Q: What does r2SCAN give for CuAgZn₃ (space group No. 62)?
A: The real part of the dielectric constant at a wavelength of 633 nm is -20 and the ε″(633 nm) is 22.

Task: estimate the r2SCAN result for Sr₅Al₉ (space group No. 166).
Answer: Al–Al nearest-neighbor distance 2.69 Å and Sr–Al nearest-neighbor distance 3.32 Å